- Sc$_{2}$Si$_{3}$N$_{4}$O$_{3}$ (P$\bar{4}$2$_{1}$m, #113): DFT (LDA) (remark: doubtful: it includes the strain energy of another functional's geometry) enthalpy of formation -2.44 eV/atom
- LiCl (P63mc), (11-20) surface, 9.8 Å film: DFT (PBE) ionization energy 7.56 eV